Simulation summary

Compound	Space group	System	Theory	Remark	Result
In₇GaAl₂P₆As₄	C2	-	PET-OMAD-S (machine-learned potential)	-	bulk modulus K 63 GPa
Ti4ZnGeC2	P-6m2	-	r2SCAN	-	near-Fermi-level density of states (DOS, window half-width ≈ 0.4 eV) 0.462 states/eV per atom
Mg₅IrPd₄	P4/mmm	-	PBEsol	-	bulk modulus K 114 GPa
Zr₃Ta₃NiGe₂	P-62m	-	PET-OMat-S (machine-learned potential)	-	volume per atom 18.1 Å³ per atom
Ca2Rh2Sb	C2/c	-	optPBE-vdW	doubtful: it includes the strain energy of another functional's geometry	formation energy from the elements -0.71 eV atom⁻¹
Cu4TiTe4	I-42m	P substituting for Te, 1 in 16	LDA	doubtful: it includes the strain energy of another functional's geometry	ΔE_sub 0.37 eV
Co₂Ni₂Si₃Ge₅	Cm	neutral point defect Ge_Si (site 2 of 3), 36-atom cell	r2SCAN+rVV10	-	near-Fermi-level density of states (DOS, window half-width ≈ 0.4 eV) 0.264 states/eV per atom
Fe5Pt2PdNi2	Pmmm	(110) surface, 8.5 Å film	HSE12s	doubtful: the cells may be in different spin or electronic states, so their differences needn't come from the stated change	magnetization M 1.94 μB/atom
Mg₂GeSiN₄	Pmn2₁	-	r2SCAN+D3(BJ)-ATM	-	formation energy from the elements -1.04 eV atom⁻¹
CeAgGe	P6₃mc	(11-20) slab, 6.7 Å film	PBEsol+SOC	-	magnetization M 0.25 μB/atom
vanadium diboride	-	(10-11) film, about 8 Å thick	PBEsol	-	near-Fermi-level density of states (DOS, window half-width ≈ 0.2 eV) 0.366 states/eV per atom
K₂BaSnI₆	R3	point defect Ca_K (site 1 of 2), 1 in 6	PBEsol	-	calculated widest band gap in the vicinity of the Fermi level 1.939 eV; calculated energy of the lowest unoccupied state relative to the highest occupied state 0.772 eV